First-principles data

r²SCAN gives Co5InGa4 (P4/mmm) a nearest neighbours (Co–Ga) of 2.45 Å and a nearest neighbours (Co–In) of 2.71 Å. r²SCAN predicts that Cu₄Zn₄Ga (I4/mmm, No. 139) has a colour CIELAB (L*) of 87, a colour CIELAB (a*) of 3, a colour CIELAB (b*) of 3 and a colour CIELAB (C*) of 4. r2SCAN shifted to the HSE06 gap gives PrP3O9 (C2221) (remark: 4f levels left out) an onset of direct absorption at 1 per μm of 7.79 eV, a calculated onset above band gap of 0.33 eV, an onset of direct absorption at 10 per μm of 8.29 eV, a direct absorption at 589 nm of 0.00 per μm and an efficiency of an ideal solar cell 0.5 μm thick by direct absorption of 0.0 %. r2SCAN + SOC gives Sr₂Ag₂SeSF₂ (P4mm, No. 99) a valence spin splitting of 0.00 meV, a conduction spin splitting of 0.00 meV and a conduction spin splitting coefficient α of 0.12 eV Å.